We ran DFT (r2SCAN) on SrTlClBr$_{2}$ (space group P2$_{1}$/m, #11) and found that its mean distance from Tl to its 4 nearest neighbours is 3.229 Å.